According to DFT (LDA), Al1 As1 P1 Tl1 (I41md) has an average DOS within approximately ±0.2 eV of the Fermi level of 0.412 states/eV per atom.
At the BLYP level, PbLa2Se3 (P-3m1) shows an average DOS within approximately ±0.2 eV of the Fermi level of 0.634 states/eV per atom.
According to DFT-r2SCAN, TiNb2Al intermetallic (P42/mmc) has an average DOS within approximately ±0.2 eV of the Fermi level of 1.269 states/eV per atom.
At the DFT-PBEsol level, the titanium silicide Ti5Si (Cmmm) (remark: doubtful: it relaxed to a cell whose proportions differ from the given one's by over 8%) shows an average DOS within approximately ±0.2 eV of the Fermi level of 1.347 states/eV per atom, a Voigt–Reuss–Hill shear modulus of 43.48 GPa, an E_VRH of 117.4 GPa, a Poisson's ratio νH in the Hill approximation of 0.351, an isotropic aggregate VP of 6.308 km s⁻¹ and a polycrystalline transverse sound velocity of 3.026 km s⁻¹.
According to PBEsol+SOC, CeCo3B2 (P6/mmm) (+3% biaxial strain in the (0001) plane) has an average DOS within approximately ±0.2 eV of the Fermi level of 0.806 states/eV per atom.
According to DFT-HSE06, Mg7Zn (P-6m2) (+1% uniaxial strain along [1-100]) (remark: doubtful) has an average DOS within approximately ±0.2 eV of the Fermi level of 0.323 states/eV per atom.
According to MS-B86bl, the calcium molybdenum fluoride CaMoF6 (R-3m) (with the lattice vectors of SrMoF6) has an average DOS within approximately ±0.2 eV of the Fermi level of 0.689 states/eV per atom, a spin polarisation near the Fermi level of 100 % and a maximum local spin moment of 1.741 Bohr magnetons.
At the MS0 level, NiCu4 (I4/mmm) shows an average DOS within approximately ±0.2 eV of the Fermi level of 0.484 states/eV per atom.
At the MS-B86bl level, NbPd2Al intermetallic (P63/mmc) shows an average DOS within approximately ±0.2 eV of the Fermi level of 0.651 states/eV per atom.
According to DFT (LDA), AgPd5Cd2 intermetallic (I4/mmm) has an average DOS within approximately ±0.2 eV of the Fermi level of 0.636 states/eV per atom.
At the optB88-vdW level, GeSe (P63/mmc) shows an average DOS within approximately ±0.2 eV of the Fermi level of 0.175 states/eV per atom and an average vF of 4.029 10⁵ m/s.
At the mBEEF level, TaN (P-62m) (+2.4% shear strain between [1-100] and [11-20]) shows an average DOS within approximately ±0.2 eV of the Fermi level of 0.096 states/eV per atom.
According to DFT-r2SCAN, NbCr4Mo2 intermetallic (R-3m) has an average DOS within approximately ±0.2 eV of the Fermi level of 0.595 states/eV per atom.
At the DFT-PBEsol level, BaMgAu (P-62m) (+3% uniaxial strain along [11-20], other dimensions held) (remark: doubtful: the cells may differ in a second way, such as a distortion that only some of them made, so their differences needn't come from the stated change) shows an average DOS within approximately ±0.2 eV of the Fermi level of 0.765 states/eV per atom.
At the DFT (LDA) level, Mg5Ag3 intermetallic (Cmmm) shows an average DOS within approximately ±0.2 eV of the Fermi level of 0.282 states/eV per atom.
According to r²SCAN+SOC, Co2Pd2Mn intermetallic (I4mm) has an average DOS within approximately ±0.2 eV of the Fermi level of 0.619 states/eV per atom, a maximum local spin moment of 3.688 Bohr magnetons and a maximum on-site orbital magnetic moment (absolute value) of 0.083 Bohr magnetons.